Calculated properties

Task: estimate the PBEsol result for tetragonal CdIn8 (I4/mmm, #139).
Answer: mass per unit volume 7.686 g cm⁻³, mean nearest-neighbour (NN) spacing 3.229 Å, lattice constant a 9.926 Å, lattice constant c 4.521 Å and average of the 12 shortest interatomic distances from the Cd site 3.240 Å

Task: estimate the r2SCAN result for monoclinic SSb5Y6 (C2/m, #12).
Answer: mass per unit volume 5.702 g cm⁻³, mean nearest-neighbour (NN) spacing 3.009 Å, lattice constant a 7.488 Å, lattice parameter b 12.95 Å, lattice constant c 7.483 Å and conventional unit cell angle β 109.5 deg

Task: estimate the HSE06 result for monoclinic Al7As6P2Sb (Pm, #6).
Answer: mass per unit volume 3.705 g cm⁻³, mean nearest-neighbour (NN) spacing 2.424 Å, lattice constant a 6.806 Å, lattice parameter b 4.023 Å, lattice constant c 13.54 Å and conventional unit cell angle β 96.28 deg

As measured, CoFe (phase not stated) has a density of 8031 kg/m³, or 8.031 g/cm³.
Q: What does r2SCAN give for orthorhombic CoFe (Pnma, #62)?
A: The mass per unit volume is 8.272 g cm⁻³, the mean nearest-neighbour (NN) spacing is 2.354 Å, the lattice constant a is 4.688 Å, the lattice parameter b is 4.084 Å, the lattice constant c is 4.813 Å and the average of the 12 shortest interatomic distances from the Fe site is 2.557 Å.

Q: What does r2SCAN give for tetragonal As4Ca2Ir3 (P4mm, #99)?
A: The mass per unit volume is 9.247 g cm⁻³, the mean nearest-neighbour (NN) spacing is 2.596 Å, the lattice constant a is 4.148 Å, the lattice constant c is 9.983 Å and the mean first-shell distance ⟨R⟩ for the Ir site is 2.479 Å.

Q: What does PBEsol give for tetragonal Hg2LiTe4Tl (I-42m, #121)?
A: The mass per unit volume is 6.870 g cm⁻³, the mean nearest-neighbour (NN) spacing is 2.762 Å, the lattice constant a is 6.469 Å, the lattice constant c is 12.97 Å and the average of the 4 shortest interatomic distances from the Te site is 2.805 Å.

Task: estimate the r2SCAN result for monoclinic As6Ba3HfZr2 (C2/m, #12).
Answer: mass per unit volume 6.295 g cm⁻³, mean nearest-neighbour (NN) spacing 2.892 Å, lattice constant a 7.092 Å, lattice parameter b 12.29 Å, lattice constant c 7.768 Å and conventional unit cell angle β 107.7 deg

Q: What does r2SCAN give for orthorhombic Ag5Al (Cmmm, #65)?
A: The mass per unit volume is 9.287 g cm⁻³, the mean nearest-neighbour (NN) spacing is 2.837 Å, the lattice constant a is 4.064 Å, the lattice parameter b is 12.10 Å, the lattice constant c is 4.120 Å and the average of the 12 shortest interatomic distances from the Ag site is 2.883 Å.

Measurements on Bi2STe2 (tetradymite, R-3m) find a density of 7.3 g/cm³.
Q: What does r2SCAN+D3(BJ) give for monoclinic Bi2STe2 (Cm, #8)?
A: The mass per unit volume is 7.411 g cm⁻³, the mean nearest-neighbour (NN) spacing is 2.814 Å, the lattice constant a is 15.40 Å, the lattice parameter b is 4.185 Å, the lattice constant c is 9.838 Å and the conventional unit cell angle β is 94.68 deg.

Q: What does r2SCAN give for Zn2SnHfO6 (R3)?
A: The mass per unit volume is 7.632 g cm⁻³, the mean nearest-neighbour (NN) spacing is 2.002 Å, the lattice constant a is 5.275 Å, the lattice constant c is 14.19 Å and the average of the 6 shortest interatomic distances from the Hf site is 2.081 Å.

Q: What does r2SCAN give for orthorhombic Cu3In2Sb (Amm2, #38)?
A: The mass per unit volume is 7.997 g cm⁻³, the mean nearest-neighbour (NN) spacing is 2.640 Å, the lattice constant a is 4.208 Å, the lattice parameter b is 4.200 Å, the lattice constant c is 12.74 Å and the average of the 12 shortest interatomic distances from the Sb site is 3.053 Å.

Task: estimate the r2SCAN result for monoclinic CuIr2Zr2 (C2/c, #15).
Answer: mass per unit volume 12.27 g cm⁻³, mean nearest-neighbour (NN) spacing 2.605 Å, conventional unit cell angle β 107.7 deg and average of the 10 shortest interatomic distances from the Ir site 2.772 Å